DFT results

Calculations on Ti solute atom at the [001] symmetric tilt Σ5 (210) grain boundary in face-centred cubic Al (one solute per 0.89 nm² of boundary area) with RPBE (remark: the same calculation in r2SCAN missed its lab check; may depend on the cell's size) yield an E$_{seg}$,min (from a bulk Al substitutional site, negative if bound) of -0.12 eV.